HSE06 ΔSCF predicts that an N atom (bonded to 2 Si at 1.63 Å with an angle of 116°; 0.0 Å from the defect's centre; 3.8 Å into the amorphous Si4O5N2 from the interface) at an N dangling bond (backed by two Si) (charge -1; 3.8 Å into the amorphous Si4O5N2 from the interface) in a stack of Si4O5N2 film on the Si(001) substrate (remark: atoms' shifts narrowly missed their lab check; one small model of the interface) has a change in the same atom's N 1s binding energy on introducing the defect of -3.49 eV. r²SCAN+rVV10 gives a shorted capacitor of monoclinic (P21/c) ZrO2 (001) between Si-ended CoSi2(001) electrodes (8 cation planes thick, clamped to the polar phase's lattice, twofold axis a along the polar phase's long axis, fluorite-type CoSi2 strained to fit the film, abrupt single-domain model, planes counted from an interface, mean of both sides) (remark: not checked against measurements) a DOS at the Fermi level in cation layer 1 of 0.086 per eV per cation, a DOS at the Fermi level in cation layer 2 of 0.0045 per eV per cation, a DOS at the Fermi level in cation layer 3 of 0.00029 per eV per cation and a DOS at the Fermi level in cation layer 4 of 1.8e-05 per eV per cation. r²SCAN+rVV10 gives the reaction La* + Cl* + CH4(g) → La(CH3)* + HCl(g) at a top La atom (originally bonded to 8 Cl) on LaCl3(10-10) (1.96 nm² surface cell) (remark: not checked against measurements) a reaction energy for uptake of the ligand of 2.96 eV. PBEsol ΔSCF on r²SCAN+rVV10 geometries predicts that an O atom (in CO; bonded to C) of reacted tricarbonyl(1,3-cyclohexadiene)ruthenium (split into C8H8O2Ru (on Ru) and CO (on Ru)) on clean Ru(0001) (at a coverage of 0.99/nm²) (remark: its lab check passed, but had no case like this; other products may be lower) has an O 1s core-level binding energy (CLBE, Fermi-level reference, aligned to one measured peak) of 530.42 eV. r2SCAN meta-GGA predicts that a freestanding [100]-oriented nanowire, 1.2 nm in diameter, of cubic Co1 Si2 [Fm-3m, #225] (wire stoichiometry Co16Si32, 48 atoms in the 1D unit cell) (remark: not checked against measurements; magnetic here, unlike the bulk, perhaps spuriously) has an excess energy with respect to bulk at 0 K of 0.564 eV per atom and an excess energy per unit nominal surface area at 0 K of 2.17 J/m². transition-state theory on r²SCAN+rVV10 gives the reaction Mo(PhEt)2 → C16H19Mo* + H* (by C-H scission, on the surface's metal atoms; Mo(PhEt)2 = bis(ethylbenzene)molybdenum) at a full inhibitor layer of butanethiol (bound by BuSH → C4H9S* + ½ H2; 5.6 per nm²) on clean TiN(100) (1.78 nm² slab cell, gas phase at 10 Pa) (remark: not checked against measurements; from a constrained structure, not a true saddle; its electronic state is in doubt; the inhibitors move aside, over an unknown barrier; the reference layer relaxed to a lower form; with estimated vibrations) an Arrhenius activation energy for reaction from the adsorbed state (250 °C) of 4.42 eV, a log10 of the prefactor of the reaction from the adsorbed state in s⁻¹ at 250 °C of 12.8 and a log10 of the rate constant from the adsorbed state in s⁻¹ at 250 °C of -29.8. PBEsol ΔSCF on r²SCAN+rVV10 geometries predicts that a P atom (bonded to 3 O and C) of gaseous butylphosphonic acid (BuPO3H2) (free molecule) has a P 2p3/2 core ionization energy (vacuum-level reference, calibrated using one measured peak) of 139.03 eV and a ΔBE(P 2p3/2) vs. gas-phase PH3 (reference P bonded to 3 H) of 1.99 eV. r²SCAN+rVV10 predicts that the reaction Si-H + H2O → Si-OH + H2 of one molecule with one Si-H bond in hydrogenated amorphous silicon carbonitride (SiCN:H) with 21% H (modelled as Si46N32C26H28) (at one 1.48 Å bond picked as typical, with the attacked Si bonded to 1 H, 1 N and 2 C, and the leaving H to 1 Si, with the molecule beside it, before it reacts) (remark: the glass is a bond-switching model) has a Si···H separation of the attacked centre and the leaving atom of 1.48 Å, a Si–O distance (attacked atom to the molecule's O) of 4.12 Å, a distance of the transferred hydrogen atom from the molecule's oxygen atom of 0.98 Å and a d(H_leaving–H_transferred) of 2.94 Å. harmonic transition-state theory on RPBE//rev-vdW-DF2 predicts that CH3NCH2(ads) → CH3NCH(ads) + H(ads) on the Mo(111) surface has a decadic logarithm of the forward rate coefficient in s⁻¹ at 200 °C of 9.3, a decadic logarithm of the forward rate coefficient in s⁻¹ at 300 °C of 10.1, a decadic logarithm of the forward rate coefficient in s⁻¹ at 400 °C of 10.6, a log10 of the reverse rate coefficient in s⁻¹ per surface site at 300 °C, for unit coverages of the reacting species of 8.3 and a log10 γ at 300 °C, γ = reaction probability per gas-surface collision of 0.0. ωB97M-V//ωB97X-D3(BJ) predicts that gaseous GeCl3(NMe2) (name: trichloro(dimethylamino)germane) has an E(cation//cation) − E(cation//neutral) of -0.66 eV. ωB97M(2) with measured sublimation enthalpies and rev-vdW-DF2's formation energy of the solid predicts that the reaction Ti(C6H6)2(g) + Si2Cl6(g) + 3 H2(g) → TiSi2(s) + 2 C6H6(g) + 6 HCl(g) (remark: the same calculation in ωB97M-V missed its lab check) has an enthalpy of reaction at 298 K of 2.48 eV. DFT-LDA predicts that 6.25 cat.% La-doped monoclinic (P21/c) ZrO2 with charge-compensating vacancies on 1.56% of the oxygen sites and the dopants filling consecutive cation planes perpendicular to the c axis of the polar phase (supercell of Zr30La2O63, σ_ij = 0 for all components) (remark: not checked against measurements) has an ε_∞ (mean) of 5.27.